We ran HSE06 on silica (P6<sub>3</sub>22) (-2.4% uniaxial strain along [11-20]) and found that its ρ is 2.139 g/cm3, its mean nearest-neighbour distance is 1.604 Å, its minimum first-shell distance around O is 1.601 Å and its largest O–ligand distance in the first coordination shell is 1.611 Å. In the lab, unstrained SiO2 (hexagonal) shows a density of 2650 kg/m³ (298 K).
When hafnium germanate (Cmmm) is calculated with HSE06 (remark: doubtful: two programs disagree under PBEsol), the RI at 193 nm is 2.360.
When Ca1 Nb1 O6 V1 (Cm) is calculated with Hartree-Fock, the strong optical absorption onset E<sub>onset</sub> at 10 μm⁻¹ is 12.51 eV, the spectral reflectance at 589 nm is 6.269 %, the RI at 589 nm is 1.668, the extinction coefficient at 589 nm is 0.000, the RI at 193 nm is 1.740 and the extinction coefficient at 193 nm is 0.000.
We ran BEEF-vdW on Cd1 Se3 Te2 Zn4 (Cm) and found that its ΔE<sub>f</sub> is -0.58 eV per atom.
We ran HSE06 on C2 Fe1 Lu1 (P4/nmm) (remark: doubtful: it includes the strain energy of another functional's geometry) and found that its ΔE<sub>f</sub> is -0.05 eV per atom.
When niobium pentoxide (P-1) (at 8 GPa) is calculated with GW (G₀W₀@HSE06), the theoretical band gap is 3.80 eV. Experimentally, Nb2O5 (U3O8 type) at ambient pressure has a band gap of 3.3 eV.
When Al3 As4 B1 (R3m) is calculated with HSE06, the theoretical smallest valence-to-conduction band gap at the same k-point is 1.138 eV and the harmonic mean of the directional hole effective masses is 0.238 m0.
We ran PBEsol on N2 Ti3 (R-3c) and found that its ΔE<sub>f</sub> is -1.66 eV per atom.
We ran GFN1-xTB (tight binding) on Al1 As2 Ga3 P2 (Fmm2) (+0.5% biaxial strain in the (100) plane) and found that its elastic strain energy is 0.450 meV per atom and its mean biaxial stress (tension positive) is 0.640 GPa.
We ran r²SCAN on Al2 C2 N1 Ti5 (R-3m) and found that its a is 3.043 Å, its c-axis lattice parameter is 48.18 Å, its ρ is 4.271 g/cm3 and its mean nearest-neighbour distance is 2.241 Å.
When F3 Ni1 O1 (C2/m) (-2.4% uniaxial strain along [010], other dimensions held) is calculated with LDA+U, the net spin moment is 0.40 μ_B/atom.
When Te4 V2 Zr1 (Cm) is calculated with PBEsol, the maximum local spin moment is 2.012 Bohr magnetons.
When Ca1 Se2 Y1 (P4/mmm) is calculated with PBEsol, the density of states N(E) averaged over approximately E<sub>F</sub> ± 0.2 eV is 0.309 states/eV per atom, the average band velocity magnitude at E<sub>F</sub> is 7.731 10⁵ m/s, the shear modulus (VRH average) is 42.58 GPa, the Young's modulus (Voigt–Reuss–Hill average) is 106.2 GPa, the total-energy difference E − E_R-3m is 3.82 meV per atom and the Voigt-Reuss-Hill Poisson ratio ν<sub>VRH</sub> is 0.247.
When C<sub>12</sub>H<sub>18</sub>Cd<sub>2</sub>Cl<sub>4</sub>N<sub>6</sub>Te<sub>2</sub> (P-1) is calculated with HSE06+D3(BJ), the lowest zone-center optical phonon frequency (negative if imaginary) is 36.71 1/cm.
We ran r²SCAN on C2 Fe1 Y1 (Amm2) (remark: doubtful) and found that its atomic volume is 12.3 Å³/atom.
We ran HSE06+BSE on In1 O8 P2 Sb1 (C2/m) and found that its median photon energy of the optical transitions is 7.341 eV.